Simulation summary

Task: estimate the r2SCAN+D3(BJ) result for an ultrathin sheet of As1 Br1 W1 [P6_3mc, hexagonal] (number of layers: 1) (remark: doubtful).
Answer: IP 6.10 eV

Q: What does PBE give for the (100) surface of stishovite (SiO2) [P42/mnm] (6.3 Å film)?
A: The IP is 9.00 eV.
In experiments on SiO2 (amorphous), the ionisation energy is 9.4 eV.